DFT results

Formula; Space group; System; Theory; Remark; Result
4H-Ge; P6_3/mmc; at 1.5 GPa; DFT-r2SCAN; doubtful: the gap is so narrow that the bands may be crossed or inverted; calculated minimum vertical band gap 0.060 eV
tetragonal ordered Ge0.25Si0.75; P-4m2; -; GFN1-xTB (tight binding); -; "Voigt–Reuss–Hill shear modulus 42.95 GPa; Young's modulus (Voigt–Reuss–Hill average) 109.5 GPa; elastic stiffness constant C11 144.6 GPa; elastic stiffness constant C12 38.27 GPa; elastic stiffness constant C13 60.03 GPa; elastic stiffness constant C33 123.3 GPa"
Ge3Si5; Amm2; -0.8% uniaxial strain along [010]; SevenNet-l3i5 (machine-learned potential); without LO-TO splitting; highest phonon wavenumber at q = 0 (without LO–TO splitting) 437 cm-1
monoclinic RbP2BiSe6; P2_1; -; PBE+D4; -; E_f -0.36 eV atom⁻¹
orthorhombic Si2P2O; Cmc2_1; +2% biaxial strain in the (001) plane; DFT-PBE; -; "maximum first-shell bond length around oxygen 1.688 Å; ε_⊥ (normal to the (001) plane) -0.325 %"
cubic Sr7CaTi8O24; Pm-3m; -1% biaxial strain in the (111) plane; PET-OMat-S (machine-learned potential); -; mean atomic volume 12.0 Å³/atom
FePdAs2Se2; P21; -; DFT-PBEsol; -; "minimum distance from Fe to its nearest neighbors 2.302 Å; maximum first-shell bond length around iron 2.390 Å"
trigonal HgCdSTe; P3m1; +1.5% uniaxial strain along [11-20], other dimensions held; PET-OMAD-S (machine-learned potential); -; frequency of the lowest Γ-point optical mode (negative values denote imaginary frequencies) 20.90 cm-1